Computed values

Formula; Symmetry; Case; Theory; Result
CrPd4; No. 87; -; G₀W₀@r2SCAN; "hot-electron lifetime at 2 eV (G0W0) 5.3 fs; G0W0 electron inelastic mean free path at 2 eV 2.1 nm; G0W0 electron inelastic mean free path at 5 eV 0.95 nm; τh at 2 eV (G₀W₀) 2.0 fs; inelastic mean free path (IMFP) of 2 eV holes from G₀W₀ 0.4 nm"
Ti3Tl; I4/mmm; -; G₀W₀@r2SCAN; "hot-electron lifetime at 2 eV (G0W0) 3.8 fs; G0W0 electron inelastic mean free path at 2 eV 0.6 nm; G0W0 electron inelastic mean free path at 5 eV 0.4 nm; τh at 2 eV (G₀W₀) 3.0 fs; inelastic mean free path (IMFP) of 2 eV holes from G₀W₀ 0.99 nm"
Ti2InN; P63/mmc; -; G₀W₀@r2SCAN; "hot-electron lifetime at 2 eV (G0W0) 3.8 fs; G0W0 electron inelastic mean free path at 2 eV 0.8 nm; G0W0 electron inelastic mean free path at 5 eV 0.6 nm; τh at 2 eV (G₀W₀) 6.3 fs; inelastic mean free path (IMFP) of 2 eV holes from G₀W₀ 1.9 nm"
TaNiPt2; No. 139; -; G₀W₀@r2SCAN; "hot-electron lifetime at 2 eV (G0W0) 8.2 fs; G0W0 electron inelastic mean free path at 2 eV 2.5 nm; G0W0 electron inelastic mean free path at 5 eV 1.5 nm; τh at 2 eV (G₀W₀) 3.6 fs; inelastic mean free path (IMFP) of 2 eV holes from G₀W₀ 1.2 nm"
Au2GeP2; No. 12; -; G₀W₀@r2SCAN; "hot-electron lifetime at 2 eV (G0W0) 14.3 fs; G0W0 electron inelastic mean free path at 2 eV 8.1 nm; G0W0 electron inelastic mean free path at 5 eV 1.7 nm; τh at 2 eV (G₀W₀) 7.1 fs; inelastic mean free path (IMFP) of 2 eV holes from G₀W₀ 2.7 nm"
AcIn4; No. 74; -; G₀W₀@r2SCAN; "hot-electron lifetime at 2 eV (G0W0) 11.5 fs; G0W0 electron inelastic mean free path at 2 eV 8.6 nm; G0W0 electron inelastic mean free path at 5 eV 1.2 nm; τh at 2 eV (G₀W₀) 7.6 fs; inelastic mean free path (IMFP) of 2 eV holes from G₀W₀ 4.3 nm"
Ti2Si; No. 139; -; G₀W₀@r2SCAN; "hot-electron lifetime at 2 eV (G0W0) 3.9 fs; G0W0 electron inelastic mean free path at 2 eV 1.0 nm; G0W0 electron inelastic mean free path at 5 eV 0.5 nm; τh at 2 eV (G₀W₀) 3.0 fs; inelastic mean free path (IMFP) of 2 eV holes from G₀W₀ 0.9 nm"
V5Ga2C3; No. 166; -; G₀W₀@r2SCAN; "hot-electron lifetime at 2 eV (G0W0) 3.2 fs; G0W0 electron inelastic mean free path at 2 eV 0.59 nm; G0W0 electron inelastic mean free path at 5 eV 0.5 nm; τh at 2 eV (G₀W₀) 6.5 fs; inelastic mean free path (IMFP) of 2 eV holes from G₀W₀ 1.7 nm"
NaSn2As2; No. 166; -; G₀W₀@r2SCAN; "hot-electron lifetime at 2 eV (G0W0) 11.4 fs; G0W0 electron inelastic mean free path at 2 eV 6.0 nm; G0W0 electron inelastic mean free path at 5 eV 1.65 nm; τh at 2 eV (G₀W₀) 3.4 fs; inelastic mean free path (IMFP) of 2 eV holes from G₀W₀ 1.8 nm"
antiperovskite Sc3InN; No. 221; -; G₀W₀@r2SCAN; "hot-electron lifetime at 2 eV (G0W0) 2.97 fs; G0W0 electron inelastic mean free path at 2 eV 0.8 nm; G0W0 electron inelastic mean free path at 5 eV 0.3 nm; τh at 2 eV (G₀W₀) 6.1 fs; inelastic mean free path (IMFP) of 2 eV holes from G₀W₀ 2.2 nm"
SbTe2; No. 164; -; G₀W₀@r2SCAN; "hot-electron lifetime at 2 eV (G0W0) 10.3 fs; G0W0 electron inelastic mean free path at 2 eV 11.5 nm; G0W0 electron inelastic mean free path at 5 eV 2.8 nm; τh at 2 eV (G₀W₀) 6.6 fs; inelastic mean free path (IMFP) of 2 eV holes from G₀W₀ 7.9 nm"
NaNi4As3; No. 123; -; G₀W₀@r2SCAN; "hot-electron lifetime at 2 eV (G0W0) 4.4 fs; G0W0 electron inelastic mean free path at 2 eV 2.6 nm; G0W0 electron inelastic mean free path at 5 eV 1.8 nm; τh at 2 eV (G₀W₀) 3.3 fs; inelastic mean free path (IMFP) of 2 eV holes from G₀W₀ 0.4 nm"
MgPd2; No. 62; -; G₀W₀@r2SCAN; "hot-electron lifetime at 2 eV (G0W0) 9.6 fs; G0W0 electron inelastic mean free path at 2 eV 8.7 nm; G0W0 electron inelastic mean free path at 5 eV 1.7 nm; τh at 2 eV (G₀W₀) 4.7 fs; inelastic mean free path (IMFP) of 2 eV holes from G₀W₀ 0.8 nm"
Th2Se3; No. 166; start: r²SCAN; G₀W₀@r2SCAN; "hot-electron lifetime at 2 eV (G0W0) 4.9 fs; G0W0 electron inelastic mean free path at 2 eV 0.3 nm; G0W0 electron inelastic mean free path at 5 eV 0.4 nm"
YNiGa4; No. 63; -; G₀W₀@r2SCAN; "hot-electron lifetime at 2 eV (G0W0) 17.2 fs; G0W0 electron inelastic mean free path at 2 eV 8.3 nm; G0W0 electron inelastic mean free path at 5 eV 1.42 nm; τh at 2 eV (G₀W₀) 10.7 fs; inelastic mean free path (IMFP) of 2 eV holes from G₀W₀ 2.3 nm"
Tb2Rh4Ga3; No. 64; start: r²SCAN; G₀W₀@r2SCAN; "hot-electron lifetime at 2 eV (G0W0) 7.9 fs; G0W0 electron inelastic mean free path at 2 eV 2.4 nm; τh at 2 eV (G₀W₀) 5.8 fs; inelastic mean free path (IMFP) of 2 eV holes from G₀W₀ 0.7 nm; G0W0 electron inelastic mean free path at 5 eV 0.6 nm"
Zr3NbC4; No. 166; -; G₀W₀@r2SCAN; "hot-electron lifetime at 2 eV (G0W0) 10.0 fs; G0W0 electron inelastic mean free path at 2 eV 5.2 nm; G0W0 electron inelastic mean free path at 5 eV 1.26 nm; τh at 2 eV (G₀W₀) 15.2 fs; inelastic mean free path (IMFP) of 2 eV holes from G₀W₀ 7.4 nm"
Co2RuAl; No. 225; start: r²SCAN; G₀W₀@r2SCAN; "hot-electron lifetime at 2 eV (G0W0) 6.1 fs; G0W0 electron inelastic mean free path at 2 eV 4.6 nm; τh at 2 eV (G₀W₀) 8.7 fs; inelastic mean free path (IMFP) of 2 eV holes from G₀W₀ 1.6 nm; G0W0 electron inelastic mean free path at 5 eV 1.4 nm; λ_maj/λ_min for electrons at 2 eV (G0W0) 5.4"
Nb3Sb; Pm-3n; -; G₀W₀@r2SCAN; "hot-electron lifetime at 2 eV (G0W0) 12.2 fs; G0W0 electron inelastic mean free path at 2 eV 6.0 nm; G0W0 electron inelastic mean free path at 5 eV 0.6 nm; τh at 2 eV (G₀W₀) 5.1 fs; inelastic mean free path (IMFP) of 2 eV holes from G₀W₀ 1.3 nm"
MgTaN2; No. 166; -; G₀W₀@r2SCAN; "hot-electron lifetime at 2 eV (G0W0) 2.2 fs; G0W0 electron inelastic mean free path at 2 eV 1.64 nm; G0W0 electron inelastic mean free path at 5 eV 1.3 nm"
ScRu2P2; No. 139; -; G₀W₀@r2SCAN; "hot-electron lifetime at 2 eV (G0W0) 6.8 fs; G0W0 electron inelastic mean free path at 2 eV 1.6 nm; G0W0 electron inelastic mean free path at 5 eV 0.9 nm; τh at 2 eV (G₀W₀) 8.6 fs; inelastic mean free path (IMFP) of 2 eV holes from G₀W₀ 2.9 nm"
BaSi; No. 63; -; G₀W₀@r2SCAN; "hot-electron lifetime at 2 eV (G0W0) 3.48 fs; G0W0 electron inelastic mean free path at 2 eV 2.2 nm; G0W0 electron inelastic mean free path at 5 eV 0.8 nm; τh at 2 eV (G₀W₀) 4.5 fs; inelastic mean free path (IMFP) of 2 eV holes from G₀W₀ 1.4 nm"
Hf2Se3; No. 9; -; G₀W₀@r2SCAN; "hot-electron lifetime at 2 eV (G0W0) 4.1 fs; G0W0 electron inelastic mean free path at 2 eV 0.8 nm; G0W0 electron inelastic mean free path at 5 eV 0.4 nm; τh at 2 eV (G₀W₀) 15.2 fs; inelastic mean free path (IMFP) of 2 eV holes from G₀W₀ 5.73 nm"
Pt2Ge3; No. 62; -; G₀W₀@r2SCAN; "hot-electron lifetime at 2 eV (G0W0) 12.8 fs; G0W0 electron inelastic mean free path at 2 eV 6.1 nm; G0W0 electron inelastic mean free path at 5 eV 1.5 nm; τh at 2 eV (G₀W₀) 9.7 fs; inelastic mean free path (IMFP) of 2 eV holes from G₀W₀ 3.0 nm"
D022 HfGa3; -; -; G₀W₀@r2SCAN; "hot-electron lifetime at 2 eV (G0W0) 18.4 fs; G0W0 electron inelastic mean free path at 2 eV 12.4 nm; G0W0 electron inelastic mean free path at 5 eV 1.9 nm; τh at 2 eV (G₀W₀) 9.8 fs; inelastic mean free path (IMFP) of 2 eV holes from G₀W₀ 7.1 nm"
MoSn2; No. 139; -; G₀W₀@r2SCAN; "hot-electron lifetime at 2 eV (G0W0) 14.1 fs; G0W0 electron inelastic mean free path at 2 eV 8.3 nm; G0W0 electron inelastic mean free path at 5 eV 2.5 nm; τh at 2 eV (G₀W₀) 12.8 fs; inelastic mean free path (IMFP) of 2 eV holes from G₀W₀ 4.5 nm"
stannite Cu2ZnGeTe4; -; -; G₀W₀@r2SCAN; "hot-electron lifetime at 2 eV (G0W0) 14.0 fs; G0W0 electron inelastic mean free path at 2 eV 5.1 nm; G0W0 electron inelastic mean free path at 5 eV 1.9 nm; τh at 2 eV (G₀W₀) 7.4 fs; inelastic mean free path (IMFP) of 2 eV holes from G₀W₀ 1.2 nm"
Co5Ga6; No. 71; -; G₀W₀@r2SCAN; "hot-electron lifetime at 2 eV (G0W0) 4.9 fs; G0W0 electron inelastic mean free path at 2 eV 3.8 nm; G0W0 electron inelastic mean free path at 5 eV 2.0 nm; τh at 2 eV (G₀W₀) 3.0 fs; inelastic mean free path (IMFP) of 2 eV holes from G₀W₀ 0.2 nm"
ZrTi2C; No. 65; -; G₀W₀@r2SCAN; "hot-electron lifetime at 2 eV (G0W0) 4.4 fs; G0W0 electron inelastic mean free path at 2 eV 1.5 nm; G0W0 electron inelastic mean free path at 5 eV 0.3 nm; τh at 2 eV (G₀W₀) 2.6 fs; inelastic mean free path (IMFP) of 2 eV holes from G₀W₀ 0.68 nm"
Hf3GaC2; No. 194; -; G₀W₀@r2SCAN; "hot-electron lifetime at 2 eV (G0W0) 11.3 fs; G0W0 electron inelastic mean free path at 2 eV 6.0 nm; G0W0 electron inelastic mean free path at 5 eV 1.1 nm; τh at 2 eV (G₀W₀) 10.0 fs; inelastic mean free path (IMFP) of 2 eV holes from G₀W₀ 3.56 nm"
Ta3Al; No. 63; -; G₀W₀@r2SCAN; "hot-electron lifetime at 2 eV (G0W0) 6.5 fs; G0W0 electron inelastic mean free path at 2 eV 2.8 nm; G0W0 electron inelastic mean free path at 5 eV 0.6 nm; τh at 2 eV (G₀W₀) 5.2 fs; inelastic mean free path (IMFP) of 2 eV holes from G₀W₀ 1.3 nm"
Ta2Co3Ge; No. 194; -; G₀W₀@r2SCAN; "hot-electron lifetime at 2 eV (G0W0) 4.0 fs; G0W0 electron inelastic mean free path at 2 eV 1.4 nm; G0W0 electron inelastic mean free path at 5 eV 0.6 nm; τh at 2 eV (G₀W₀) 3.3 fs; inelastic mean free path (IMFP) of 2 eV holes from G₀W₀ 0.4 nm"